First-principles data

According to r2SCAN+rVV10, LiCaVO4 [Cc] has a formation energy of -2.9 eV per atom.

According to vdW-DF-cx, La2GeI2 [P-3m1] has a formation energy of -1.3 eV per atom.

At the PBE level, antiperovskite Fe3RhN shows a formation energy of -0.1 eV per atom.

At the r2SCAN+rVV10 level, KH4Cl5 [I41/a] shows a formation energy of -1.0 eV per atom.